L10 NiPd (+1.2% shear deformation between [100] and [001]) was studied in PBEsol, where its net magnetic moment μ equals 0.5 μB/atom.
Within PBEsol, L12 Pt3Mn [Pm-3m] (spins alternating (001) planes) is found to have a net magnetic moment μ of 0.0 μB/atom. Measurements on Pt3Mn (Cu3Au type, Pm-3m) find a saturation moment per atom of 1.03 μB (77 K).